First-principles data

crystal & space group & theory & result \\
\hline
Ge$_3$C & R3m, #160 & GGA-PBE & theoretical density 5.334 g/cm^3; average nearest-neighbor distance 2.149 Å; lattice parameter a 3.666 Å; lattice parameter c 18.45 Å; ⟨d$_{NN}$⟩ (C site, 4-fold coordination) 2.150 Å \\
InSc$_2$Y$_2$N$_5$ & R3m, #160 & GGA-PBEsol & theoretical density 5.921 g/cm^3; average nearest-neighbor distance 2.314 Å; lattice parameter a 3.314 Å; lattice parameter c 40.03 Å; ⟨d$_{NN}$⟩ (In site, 6-fold coordination) 2.339 Å \\